## TaSeTe in R3m
r2SCAN+rVV10 results
remark: doubtful
electronic density of states near the Fermi level (within about 0.4 eV): 0.640 states/eV per atom

## TaNbMo4P6 in Cm, S substituting for P (site 2 of 3), 1 in 12
r2SCAN results
electronic density of states near the Fermi level (within about 0.4 eV): 0.438 states/eV per atom

## Nb$_3$Al$_8$ in C2/m
PBEsol results
electronic density of states near the Fermi level (within about 0.4 eV): 0.426 states/eV per atom

## double perovskite Ba$_2$CuWO$_6$
PBE results
remark: doubtful: the average over energy may be far from the value at the Fermi level itself, and can even change the other way
electronic density of states near the Fermi level (within about 0.4 eV): 0.128 states/eV per atom
degree of spin polarisation around E$_F$: -30.55 %

## ordered In$_{0.5}$Ga$_{0.5}$P$_{0.5}$Sb$_{0.5}$ in P3m1, neutral O$_{i}$, supercell of 36 atoms
PBE results
electronic density of states near the Fermi level (within about 0.4 eV): 0.166 states/eV per atom

## GeSiCSn in P3m1, neutral Si$_{i}$, supercell of 36 atoms
PBEsol results
electronic density of states near the Fermi level (within about 0.4 eV): 0.162 states/eV per atom

## PtPdSi$_2$ in P2$_1$/m, Ge$_{Si}$ (site 1 of 2), doped with 6.25% germanium, biaxially strained by -3% in the ordered crystal's own (010) plane
PBE results
electronic density of states near the Fermi level (within about 0.4 eV): 0.231 states/eV per atom

## Hf$_2$Nb$_3$WN$_6$ in P3m1, Zr$_{W}$, 1/4 substitution
r2SCAN results
electronic density of states near the Fermi level (within about 0.4 eV): 0.286 states/eV per atom

## Hf$_2$ZrAl in Pmm2, Sc$_{Hf}$ (next to 4 Al, 6 Hf and 2 Zr), 1/16 substitution
PW91 results
electronic density of states near the Fermi level (within about 0.4 eV): 0.968 states/eV per atom

## Ge5Si2C in P3m1, neutral Ge vacancy (site 3 of 5), 32-atom cell
PBEsol results
electronic density of states near the Fermi level (within about 0.4 eV): 0.187 states/eV per atom

## V$_3$Co in Pm$\bar{3}$n, Ni$_{Co}$, 1/8 substitution
LDA results
electronic density of states near the Fermi level (within about 0.4 eV): 1.067 states/eV per atom

## SnSi$_5$ in P$\bar{3}$m1, In$_{Si}$ (site 4 of 5), 1/30 substitution
LDA results
electronic density of states near the Fermi level (within about 0.4 eV): 0.116 states/eV per atom